compound & system & method & dipole moment at a separation of 0.35 Å [D] & dipole moment at a separation of 0.4 Å [D] & dipole moment at a separation of 0.45 Å [D] & dipole moment at a separation of 0.5 Å [D] & dipole moment at a separation of 0.6 Å [D] & dipole moment at a separation of 0.7 Å [D] \\
\hline
isolated Ge⁰–Bi⁰ atom pair & lowest electronic state found, positive if the Bi end is positive & scalar-relativistic r2SCAN & -2.52 & -2.62 & -0.52 & 2.95 & 1.37 & 0.68 \\